DFT results

compound, symmetry, method, mass enhancement by the Gutzwiller approximation, "electronic heat capacity coefficient γ by the Gutzwiller approximation, per formula unit [mJ/(mol K²)]", "root-mean-square local moment along one axis by the Gutzwiller approximation, on the most magnetic site [μB]"
Ti2CF2 MXene, -, PBEsol+Gutzwiller, 1.09, 5.5, 1.46
TiIn, P4/mmm, PBEsol+Gutzwiller, 1.13, 4.1, 1.59
TiBeB, P-6m2, PBEsol+Gutzwiller, 1.06, 2.7, 1.57
Hf4Ti2C, R-3m, PBEsol+Gutzwiller, 1.02, 11.5, 1.51
HfZrTc4, F-43m, PBEsol+Gutzwiller, 1.06, 17.6, 1.69